Simulation summary

SO3 (P21/c, no. 14), Sn-for-S substitution, 1 in 8 | HSE06+D3(BJ) | theoretical energy of the lowest unoccupied state relative to the highest occupied state 3.356 eV | net spin magnetic moment per cell 2 Bohr magnetons | maximum site-projected spin moment 0.768 Bohr magnetons
MgPb3S4 (C2/m, no. 12), Ga-for-Mg substitution, 1 in 6 | PBEsol | theoretical energy of the lowest unoccupied state relative to the highest occupied state 0.000 eV
In6NP5 (P3m1, no. 156), Si-for-N substitution, 1 in 4 | LDA | theoretical energy of the lowest unoccupied state relative to the highest occupied state 0.000 eV
In5GaN6 (R3, no. 146) | revTPSS | theoretical energy of the lowest unoccupied state relative to the highest occupied state 0.000 eV
In3Ga3PAs5 (Pm, no. 6), neutral vacant As site (site 2 of 5), 24-atom cell | r²SCAN | theoretical energy of the lowest unoccupied state relative to the highest occupied state 0.000 eV
Ti5Pt4NiGe5 (Cm, no. 8), neutral vacant Ti site (site 1 of 5), 45-atom cell | r²SCAN | theoretical energy of the lowest unoccupied state relative to the highest occupied state 0.000 eV
Sn4Ge3Si5 (Pm, no. 6) | PBEsol+D3(BJ) | theoretical energy of the lowest unoccupied state relative to the highest occupied state 0.000 eV
La5Ru3Al2 (I213, no. 199), neutral interstitial Al, 40-atom cell | r2SCAN+D3(BJ) | theoretical energy of the lowest unoccupied state relative to the highest occupied state 0.000 eV
In4Al2P3As3 (P3m1, no. 156), neutral P antisite on the Al site (site 1 of 2), 48-atom cell | GAM | theoretical energy of the lowest unoccupied state relative to the highest occupied state 0.000 eV
Ti4PdS8 (F-43m, no. 216), neutral vacant Pd site, 52-atom cell | HSE06 | theoretical energy of the lowest unoccupied state relative to the highest occupied state 0.000 eV
InGa7TeSe7 (P3m1), neutral Se vacancy (site 6 of 7), 48-atom cell | optB86b-vdW | theoretical energy of the lowest unoccupied state relative to the highest occupied state 0.160 eV
Cu2CdSiS2Se2 (C2, no. 5), Sb-for-Cd substitution, 1 in 4 | HSE06 | theoretical energy of the lowest unoccupied state relative to the highest occupied state 0.000 eV
In4Ga2PAs5 (Pmm2, no. 25) | LDA | theoretical energy of the lowest unoccupied state relative to the highest occupied state 0.000 eV
CdHgZnSe3 (P3m1, no. 156) | MS-B86bl | theoretical energy of the lowest unoccupied state relative to the highest occupied state 0.118 eV
Sb2Se2Te (R-3m, no. 166), P-for-Se substitution, 1 in 14 | HSE06+D3(BJ) | theoretical energy of the lowest unoccupied state relative to the highest occupied state 0.000 eV
ordered Mg0.5Cd0.5SiP2 (I-4, no. 82), Sb-for-Cd substitution, 1 in 4 | HSE06 | theoretical energy of the lowest unoccupied state relative to the highest occupied state 0.000 eV
ScAlO3 perovskite, Co-for-Sc substitution, 1 in 8 | HSE06 | theoretical energy of the lowest unoccupied state relative to the highest occupied state 2.780 eV | net spin magnetic moment per cell 4 Bohr magnetons | maximum site-projected spin moment 3.090 Bohr magnetons
Rb2NaMnF6 (I4/mmm), Co substituting for Mn, 1 in 4 | HSE06 | theoretical energy of the lowest unoccupied state relative to the highest occupied state 1.163 eV | net spin magnetic moment per cell 16 Bohr magnetons | maximum site-projected spin moment 3.733 Bohr magnetons
ordered W0.25Mo0.75S1.5Te0.5 (P3m1, no. 156), Fe-for-Mo substitution (site 1 of 3), 1 in 9 | HISS (remark: doubtful: the moment doesn't fit the electron count, so bands are partly filled on this k-mesh) | theoretical energy of the lowest unoccupied state relative to the highest occupied state 0.000 eV | net spin magnetic moment per cell 3 Bohr magnetons | maximum site-projected spin moment 3.041 Bohr magnetons
ordered Sc0.2Al0.8N (Cm, no. 8), C-for-N substitution (site 4 of 5), 1 in 15 | DD-r2SCANH | theoretical energy of the lowest unoccupied state relative to the highest occupied state 3.032 eV | net spin magnetic moment per cell 1 Bohr magnetons | maximum site-projected spin moment 0.525 Bohr magnetons
rocksalt SrO, Er-for-Sr substitution, 25% Er | PBEsol | theoretical energy of the lowest unoccupied state relative to the highest occupied state 0.000 eV
Sn2GeSSe5 (P3m1), Bi substituting for Sn (site 1 of 2), 1 in 8 | LDA (remark: doubtful: it relaxed to a cell whose proportions differ from the given one's by over 8%) | theoretical energy of the lowest unoccupied state relative to the highest occupied state 0.000 eV
NiPtO3 (R-3, no. 148), Cl-for-O substitution, 1 in 24 | HSE06 (remark: not the ground state) | theoretical energy of the lowest unoccupied state relative to the highest occupied state 1.991 eV | net spin magnetic moment per cell 15 Bohr magnetons | maximum site-projected spin moment 1.734 Bohr magnetons
PbSi2C3 (P3m1, no. 156), neutral vacant C site (site 3 of 6), 36-atom cell | rSCAN (remark: doubtful: the moment doesn't fit the electron count, so bands are partly filled on this k-mesh) | theoretical energy of the lowest unoccupied state relative to the highest occupied state 0.000 eV